Y5Rh2Pt (space group Fmmm), neutral Y interstitial, 32-atom cell, from the pure elements by PET-MAD-S 1.6 (machine-learned potential) (remark: doubtful: it relaxed to a cell whose proportions differ from the given one's by over 8%) -> formation enthalpy 2.16 eV
Pd7Cu3 (space group C2/m), neutral Pd-site vacancy (V_{Pd}) (site 2 of 4), Pd-rich limit, 30-atom supercell by r2SCAN+SOC (remark: doubtful: it includes the strain energy of another functional's geometry) -> formation enthalpy 1.34 eV